r2SCAN meta-GGA predicts that the (101) surface of AgBiF4 in P4/mmm (6.5 Å film) has a surface energy of 0.3 J/m2.
DFT (PBEsol) gives the (001) surface of SrMg4 in I4/m (10.6 Å film) a work function of 3.3 eV.
r2SCAN meta-GGA gives Ni substituting for Pd in ZrPdIn5 in P4/mmm (16.7% Ni) a lattice constant a of 4.623 Å, a lattice constant c of 7.210 Å, a mean distance from the doped site to its 8 nearest neighbours of 2.693 Å and a change in volume per atom of -0.653 %.
DFT (PBEsol) predicts that In2Al4P3Sb3 in P3m1, trigonal has a lattice constant a of 4.197 Å and a lattice constant c of 20.65 Å.
r2SCAN meta-GGA gives a neutral Ir-site vacancy (VIr) (next to 2 In and 10 Ir) in Ir7In in Fm-3m, cubic (cell size N_atoms = 32) a density of states within about 0.4 eV of the Fermi level of 0.762 states/eV per atom.
WC predicts that a (10-10)-oriented Mg6Pt2Ag surface in P-3m1, trigonal (15.9 Å thick film) has a density of states within about 0.2 eV of the Fermi level of 0.334 states/eV per atom.
DFT (PBEsol) predicts that the (001) surface of Rh8Sn in I4/mmm (3.8 Å film) has a surface energy of 2.4 J/m2.
HSE06 hybrid DFT predicts that Pt substituting for Pd (9-fold site) in CaPd4Ga6 in P-6m2 (1 in 12) has a substitution energy of -0.4 eV.